DFT results

Within PET-OMAD-S (machine-learned potential), ZnS (P63mc) (+2.4% uniaxial strain along [11-20], other dimensions held) is found to have a strain energy E$_{s}$ of 4.176 meV per atom and a uniaxial normal stress (compression negative) of 2.876 GPa. rhombohedral As$_{2}$Ga$_{2}$S$_{3}$Te$_{3}$ (R3m) (biaxially strained by +1% in the (0001) plane, cell otherwise fixed) was studied in r2SCAN+rVV10, where its strain energy E$_{s}$ equals 1.577 meV per atom and its average in-plane stress (σ$_{xx}$ + σ$_{yy}$)/2 (tensile > 0) equals 1.183 GPa. tetragonal TaNb$_{9}$ intermetallic (P4/mmm) (-1% (001) biaxial strain) was studied in r2SCAN meta-GGA (remark: doubtful), where its strain energy E$_{s}$ equals 2.289 meV per atom. Y5Mo2O12 (C2/m) (+3% uniaxial strain along [100]) was studied in SevenNet-0 (machine-learned potential), where its strain energy E$_{s}$ equals 6.685 meV per atom and its uniaxial normal stress (compression negative) equals 5.193 GPa.